Calculated properties

MnAlSi (Fdd2); HSE06; calculated E$_{gap}$: 0.29 eV
K$_{4}$ZrTe$_{4}$ (P2$_{1}$/c, No. 14); HSE06; calculated E$_{gap}$: 2.84 eV